DFT results

* Mg2Cd2S3Se (space group Pmm2): DFT-HSE06 calculated density 3.745 g/cm³, average nearest-neighbor distance 2.493 Å, a-axis length 4.143 Å, unit-cell edge length b 8.277 Å, unit-cell parameter c 5.800 Å, mean distance between the magnesium site and the 4 closest atoms 2.485 Å